Simulation summary

CaCuP in P63/mmc, #194, Pd at the Cu position, on 1 of 8 sublattice sites | DFT-r2SCAN (remark: doubtful: the average over energy may be far from the value at the Fermi level itself, and can even change the other way) | density of states within about 0.4 eV of the Fermi level 0.118 states/eV per atom
W2MoGe2Si4 in Imm2, Bi substituting for Si (next to 4 Ge, 1 Mo, 1 Si and 4 W), 1 in 12 | DFT-r2SCAN | density of states within about 0.4 eV of the Fermi level 0.168 states/eV per atom
Ga2NAs in Cm, #8 | DFT-PBE | density of states within about 0.4 eV of the Fermi level 0.142 states/eV per atom
CoNi3Si8 in Pm-3m, #221, As at the Si position, with 12.5% arsenic | DFT-PBE | density of states within about 0.4 eV of the Fermi level 0.294 states/eV per atom